Computed values

Task: estimate the the RPA on the rivals' mixture (on r²SCAN's orbitals) result for ZrMoN (space group P4/nmm).
Answer: energy relative to the competing phase assemblage in the random-phase approximation 42 meV/atom

Task: estimate the the RPA on the rivals' mixture (on r²SCAN's orbitals) result for Al2GeTe (space group I-42d, no. 122).
Answer: energy relative to the competing phase assemblage in the random-phase approximation -44 meV/atom